First-principles data

SiO<sub>2</sub> on Si(001), model 3, Si dangling bond (backed by three Si, a centre of the Pb family) with added Cl near the interface, Si side of interface 1, d = 0.9 Å
functional: HISS
remark: one site in one model; the site was built around H, so may be tight; a lower structure may be missing; not checked against measurements
passivation reaction energy (negative if exothermic) exchanging atoms with Cl2 molecules (Fermi level at mid-gap of Si): -2.65 eV
passivation reaction energy (negative if exothermic) from HCl, releasing 1/2 H2 (Fermi level at mid-gap of Si): -1.63 eV